DFT results

[HSE06 on r²SCAN+rVV10 geometries] Ba-doped antipolar orthorhombic Pbca Hf₀.₅Zr₀.₅O₂ with 3.12% Ba on the cation sites and 1.56% charge-compensating O vacancies on the O sites, on a (001) polar-phase template at +3% epitaxial strain, in its own energetically favored orientation, one Zr₁₆Hf₁₅BaO₆₃ quasirandom configuration (remark: not checked against measurements): film energy relative to the polar orthorhombic phase (Pca2_1) film = -22.1 meV per formula unit